DFT results

LAK on r²SCAN geometries gives an In atom (bonded to 5 O; 2.57 Å from the defect) at an O vacancy (charge +2; the missing O was bonded to 3 In and 1 Zn; nearest metals Zn at 2.1 Å, In at 2.4 Å, In at 2.5 Å, In at 2.6 Å and In at 3.1 Å) in amorphous In-Zn-O with In:Zn = 5:1 (remark: such values missed their lab check, which had only other elements; a learned potential made the glass; the sign means little, as η is near 1) a quadrupole coupling C_Q of ¹¹⁵In of 166 MHz.

HSE06 on r²SCAN geometries gives an In atom (bonded to 4 O at 2.00 to 2.15 Å) in amorphous In-Zn-O with In:Zn = 2:1 (defect-free, quenched sample 7) (remark: such values missed their lab check, which had only other elements; a learned potential made the glass; the sign means little, as η is near 1) a quadrupole coupling C_Q of ¹¹⁵In of -264 MHz.